Simulation summary

BaPd12B6 (R-3m, no. 166); r²SCAN; B quadrupolar coupling magnitude: 0.821 MHz; B NQR frequency ν_NQR (highest line): 0.414 MHz
Heusler YPd2Pb (Fm-3m, no. 225); r²SCAN; lightness in the CIE L*a*b* color space: 77; a* coordinate in CIELAB color space: 9; yellowness (b*): 26; chroma C*: 28